{"formula": "Ga₄HgSb₄Te", "sg": "Cm", "xc": "r2SCAN meta-GGA", "volume per atom [Å3/atom]": 30.0}
{"formula": "PtDySi", "sg": "Pnma", "xc": "r2SCAN meta-GGA", "resistivity ρ at 300 K [μΩ-cm]": 34.6}
{"formula": "Be₄TeO₇", "sg": "F-43m", "case": "(110) slab", "xc": "r2SCAN meta-GGA", "γ_surf [J/m^2]": 1.28}
{"formula": "Cd₄HgTe₅", "sg": "R3m", "case": "temperature: 600, bands: hse06, carriers: holes, doping: 19", "xc": "phonons at Γ and the response to a field (r2SCAN+rVV10)", "AMSET input static dielectric constant ε_0": 12.5, "effective polar phonon frequency in energy units [meV]": 17}
{"formula": "defect chalcopyrite zinc gallium telluride", "xc": "r2SCANh", "volume per atom [Å3/atom]": 30.7}
{"formula": "RaGe₄O₉", "sg": "P321", "xc": "a photodiode's simulation (drift-diffusion, with HSE06's gap and AMSET on r2SCAN's bands)", "photodetector bandwidth [GHz]": 2.80, "bandwidth-efficiency product [GHz]": 2.80, "photodiode saturation current density [A/cm²]": 221.8, "quantum efficiency at a wavelength of 193 nm [%]": 100}
{"formula": "SnCdAsP", "sg": "I2₁2₁2₁", "case": "temperature: 300, mass of: Sn, mass: 174.0", "xc": "Boltzmann equation in r2SCAN, with Sn's mass set to 174", "average lattice thermal conductivity at room temperature (BTE, r2SCAN) with the atomic mass of one element changed [W/mK]": 14.35, "maximum directional κ_L at room temperature from the r2SCAN phonon Boltzmann transport equation with one element's mass modified [W/mK]": 14.71, "r2SCAN BTE phonon thermal conductivity κ_ph in the direction of poorest heat conduction at room temperature, with one element assigned a different mass [W/mK]": 13.76, "ratio of maximum to minimum directional lattice thermal conductivity at room temperature from the Boltzmann transport equation with r2SCAN and an altered atomic mass for one element": 1.07, "mean phonon thermal conductivity of the isotopically pure crystal at room temperature from the Boltzmann transport equation in r2SCAN, with the mass of one element altered [W/mK]": 14.87, "mean relative phonon linewidth at room temperature (BTE, r2SCAN, one element's mass changed) [%]": 0.88}
{"formula": "WVO₅", "sg": "P4/n", "xc": "r2SCAN+U+rVV10", "4-phonon to total scattering rate ratio τ_4ph⁻¹/τ_tot⁻¹ for heat-carrying modes (phonon BTE, r2SCAN+U, 300 K) [%]": 8.1, "MFP above which phonons contribute half of κ_L at room temperature from the Boltzmann transport equation with r²SCAN+U [nm]": 28.8}